| Formula | Case | Functional | Remark | Harm. freq. [cm⁻¹] |
|---|---|---|---|---|
| α-cristobalite SiO2(101) with 4.9 single silanols per nm² | band of the Hf-Cl stretch of Cl bonded to Hf (the lower in wavenumber of 2 such; one mode per cell) at the reacting site after the step Ta-O-H* + HfCl4 → Ta-O-HfCl3* + HCl (earlier: TaCl5 binds at O-H and loses Cl as HCl, then H2O replaces the grafted group's Cl with OH, releasing HCl (four times)), 1.6 nm² cell | rev-vdW-DF2 | such values missed their lab check in r2SCAN+rVV10; the product may have lower forms; less sure, as it couples to atoms that were held | 305 |